{"formula": "Ge", "case": "substitutional Co (Co_Ge), at the measured lattice, charge -2, spin 3/2, about Td symmetry, nucleus: Ge with 4 Ge at 2.44 to 2.45 Å, 6.18 Å from the atom with the most spin, mean of 12 alike", "xc": "hybrid DFT (HSE06)", "remark": "the isotropic part lacks core polarization", "⁷³Ge A-tensor principal component with the smallest absolute value [MHz]": -2.66, "intermediate-magnitude principal value of the ⁷³Ge hyperfine tensor [MHz]": -2.70, "principal component of A(⁷³Ge) with the largest absolute value [MHz]": -3.20}